Calculated properties

Sr2Ga2Si (C2/m)
functional: r2SCAN meta-GGA
bare Drude plasma energy: 2.74 eV
unscreened plasma energy (minimum over polarisation directions): 1.50 eV
lowest plasmon energy ħω_pl: 12.12 eV
solar absorptivity of the opaque material: 53 %
T_lum (film thickness 10 nm): 28 %
bandwidth of hyperbolic dispersion: 0.05 eV

ZrAu₉ (C2/m, monoclinic)
functional: r2SCAN meta-GGA
bare Drude plasma energy: 4.41 eV
unscreened plasma energy (minimum over polarisation directions): 3.97 eV
LSPR quality factor −ε′/ε″ (λ = 633 nm): 0.29
solar absorptivity of the opaque material: 37 %
T_lum (film thickness 10 nm): 22 %
bandwidth of hyperbolic dispersion: 0.00 eV

Ca₃Ni₂As₃ (Cmcm, orthorhombic)
functional: r2SCAN meta-GGA
bare Drude plasma energy: 3.37 eV
unscreened plasma energy (minimum over polarisation directions): 2.19 eV
lowest plasmon energy ħω_pl: 14.94 eV
solar absorptivity of the opaque material: 58 %
T_lum (film thickness 10 nm): 52 %
bandwidth of hyperbolic dispersion: 0.00 eV

V4FeGaC2 (P-6m2)
functional: r2SCAN meta-GGA
bare Drude plasma energy: 2.69 eV
unscreened plasma energy (minimum over polarisation directions): 1.64 eV
lowest plasmon energy ħω_pl: 13.33 eV
LSPR quality factor −ε′/ε″ (λ = 633 nm): 0.00
solar absorptivity of the opaque material: 43 %
T_lum (film thickness 10 nm): 22 %

Dy₂Pd₂Pb (P4/mbm, tetragonal)
functional: r2SCAN meta-GGA
bare Drude plasma energy: 4.35 eV
unscreened plasma energy (minimum over polarisation directions): 3.66 eV
lowest plasmon energy ħω_pl: 11.42 eV
solar absorptivity of the opaque material: 41 %
T_lum (film thickness 10 nm): 26 %
bandwidth of hyperbolic dispersion: 0.00 eV

MgTiZn2 (Fm-3m)
functional: r2SCAN meta-GGA
bare Drude plasma energy: 3.80 eV
lowest plasmon energy ħω_pl: 13.60 eV
solar absorptivity of the opaque material: 45 %
T_lum (film thickness 10 nm): 27 %
interband ε2 averaged over 800–2500 nm: 35

Cu₂Ga (Pnma, orthorhombic)
functional: r2SCAN meta-GGA
bare Drude plasma energy: 8.43 eV
unscreened plasma energy (minimum over polarisation directions): 8.26 eV
lowest plasmon energy ħω_pl: 16.10 eV
LSPR quality factor −ε′/ε″ (λ = 633 nm): 0.99
solar absorptivity of the opaque material: 23 %
T_lum (film thickness 10 nm): 28 %

Sr2PtAs3 (Fmmm)
functional: r2SCAN+rVV10
bare Drude plasma energy: 3.13 eV
unscreened plasma energy (minimum over polarisation directions): 1.41 eV
lowest plasmon energy ħω_pl: 13.43 eV
solar absorptivity of the opaque material: 58 %
T_lum (film thickness 10 nm): 28 %
bandwidth of hyperbolic dispersion: 0.00 eV